DFT results

1. NaCl-type ScC, neutral hydrogen interstitial (H_i), Sc-rich limit, 54-atom supercell: DFT-PBEsol E_f -0.81 eV
2. ordered Ge1.5Si1.5N4 (space group P-6, no. 174), neutral lithium interstitial (Li_i), 28-atom simulation cell, with respect to the elemental phases: DFT-PBEsol E_f 1.24 eV
3. ordered GaP0.5Sb0.5 (space group P3m1, no. 156), neutral vacancy on the gallium sublattice (V_Ga) (next to 1 P and 3 Sb), 36-atom simulation cell, with respect to the elemental phases: DFT-PBEsol E_f 1.25 eV
4. TaNbC (space group P3m1, no. 156), neutral tantalum self-interstitial (Ta_i), 27-atom simulation cell, with respect to the elemental phases: PET-MAD-S 1.6 (machine-learned potential) E_f 8.41 eV
5. Zn2SiO4 (space group I-42d), neutral Si interstitial, 28-atom cell, from the pure elements: DFT-PBEsol E_f 4.02 eV
6. Li2CaSiO4 (space group I-42m, no. 121), neutral vacancy on the calcium sublattice (V_Ca), 32-atom simulation cell, with respect to the elemental phases: DFT (r2SCAN) E_f 9.97 eV
7. fluorite-type PtGa2, neutral vacancy on the gallium sublattice (V_Ga), Pt-rich limit, 24-atom supercell: revPBE (remark: doubtful: it includes the strain energy of another functional's geometry) E_f 0.26 eV
8. ordered InTe0.25Se0.25S0.5 (space group P3m1, no. 156), neutral vacancy on the tellurium sublattice (V_Te), -1.5% biaxial strain in the (0001) plane of the ordered structure, 32-atom supercell, referenced to the pure elements: PBE+D4 (remark: doubtful: it includes the strain energy of another functional's geometry) E_f 1.03 eV
9. CuAlNBr (space group I2_12_12_1, no. 24), neutral lithium interstitial (Li_i), +1.6% biaxial strain in the (001) plane of the ordered structure, 32-atom supercell, referenced to the pure elements: PET-OMat-S+D3(BJ) (machine-learned potential) E_f -0.49 eV
10. KLaTi2O6 (space group P4/mmm, no. 123), neutral vacancy on the oxygen sublattice (V_O) (site 2 of 3), 40-atom simulation cell, with respect to the elemental phases: optB88-vdW (remark: doubtful: it includes the strain energy of another functional's geometry) E_f 6.67 eV
11. MgAl2S2Se2 (space group I41md), neutral Se interstitial, 28-atom cell, from the pure elements: MACE-MPA-0+D3(BJ) (machine-learned potential) E_f 1.97 eV
12. WMoB (space group P3m1), neutral B vacancy, 27-atom cell, from the pure elements: DFT-PBEsol E_f 2.23 eV
13. HfTaNb2N4 (space group P3m1, no. 156), neutral tantalum on the hafnium site (Ta_Hf), 32-atom simulation cell, with respect to the elemental phases: MACE-MPA-0 (machine-learned potential) E_f 1.53 eV
14. BaZrO3 (space group P4/mmm), neutral Ba vacancy, under +1.5% of biaxial strain in the (001) plane, 30-atom cell, from the pure elements: WC (remark: doubtful: it includes the strain energy of another functional's geometry) E_f 9.28 eV
15. MgCdZn4O6 (space group P3m1), neutral Zn vacancy (site 3 of 4), 36-atom cell, from the pure elements: rVV10 (remark: doubtful: it includes the strain energy of another functional's geometry) E_f 5.55 eV
16. Mg6ZnO7 (space group C2/m, no. 12), neutral zinc on the magnesium site (Zn_Mg) (site 2 of 3), 42-atom simulation cell, with respect to the elemental phases: DFT (r2SCAN) (remark: doubtful: it includes the strain energy of another functional's geometry) E_f 2.93 eV
17. ordered Sn0.25Ge0.25Si0.5O2 (space group C2, no. 5), neutral oxygen self-interstitial (O_i), 24-atom simulation cell, with respect to the elemental phases: PBE+D3(BJ) (remark: doubtful: it includes the strain energy of another functional's geometry) E_f 1.51 eV
18. AgInSTe (space group R3m, no. 160), neutral vacancy on the indium sublattice (V_In), 28-atom simulation cell, with respect to the elemental phases: MACE-MPA-0 (machine-learned potential) E_f 0.95 eV
19. WGeSi (space group I4mm, no. 107), neutral boron interstitial (B_i), 27-atom simulation cell, with respect to the elemental phases: DFT-PBEsol E_f 3.33 eV
20. cassiterite (SnO2), neutral vacancy on the tin sublattice (V_Sn), Sn-rich limit, 24-atom supercell: DFT-PBEsol E_f 12.43 eV
21. MoSi4C5 (space group P3m1, no. 156), neutral vacancy on the molybdenum sublattice (V_Mo), 40-atom simulation cell, with respect to the elemental phases: DFT-PBEsol (remark: doubtful: the cell isn't fully relaxed) E_f 2.98 eV
22. ordered In0.125Ga0.5Al0.375Sb0.75As0.25 (space group Pm, no. 6), neutral vacancy on the antimony sublattice (V_Sb) (site 4 of 6), 32-atom simulation cell, with respect to the elemental phases: DFT (LDA) (remark: doubtful: it includes the strain energy of another functional's geometry) E_f 3.11 eV
23. TiAs (space group P6_3/mmc, no. 194), neutral titanium self-interstitial (Ti_i), Ti-rich limit, 32-atom supercell: MACE-MPA-0 (machine-learned potential) (remark: doubtful) E_f 1.26 eV
24. Pb2ScTaO6 (space group Amm2, no. 38), neutral scandium self-interstitial (Sc_i), 30-atom simulation cell, with respect to the elemental phases: DFT-PBE (remark: doubtful) E_f 1.03 eV